Simulation summary

BeZn3Te4 [P3m1] / PBEsol / energy of formation: -0.4 eV/atom
CoPtCu6 [P-6m2] / PBE (remark: doubtful: it includes the strain energy of another functional's geometry) / energy of formation: 0.1 eV/atom
rock-salt hafnium nitride [Fm-3m] / PBE / energy of formation: -1.9 eV/atom; vs observed: formation enthalpy -88.24 kcal/mol (cubic)
rock-salt indium phosphide / PBEsol / energy of formation: 0.0 eV/atom; vs observed: InP (sphalerite, F-43m): formation enthalpy -22 kcal/mol, or -0.477 eV/atom (298 K)
Cd2BeSSe2 [I-4m2] / SevenNet-l3i5 (machine-learned potential) / energy of formation: -0.7 eV/atom
KBa2V2O7 [I4mm] / PBE+U / energy of formation: -2.7 eV/atom
ordered W0.25Mo0.75N [P-3m1] / LDA / energy of formation: -0.8 eV/atom
HgSiNP [P3m1] / MACE-MPA-0 (machine-learned potential) / energy of formation: 0.1 eV/atom
ordered HgS0.25Se0.75 [P3m1] / PET-MAD-S 1.6 (machine-learned potential) / energy of formation: -0.2 eV/atom
RbKMnF4 [I4mm] / PBE / energy of formation: -2.6 eV/atom
Nb2Si2CGe3 [Cmm2] / LDA / energy of formation: 0.2 eV/atom
ZrSi2C2Sn [P3m1] / PET-OMAD-S (machine-learned potential) / energy of formation: 0.3 eV/atom